Calculated properties

At the r2SCAN+rVV10 level, GaNb6Sn (Pm-3, #200) shows a D_calc of 8.70 g/cm3, an energy above the lowest-energy combination of other phases of 39 meV/atom, an E_coh per atom of 6.12 eV per atom and a Fermi-level density of states of 1.18 per eV per atom. At the HSE06 level, Mg4MnS5 (I-4, #82) shows a theoretical Eg (direct) of 4.05 eV.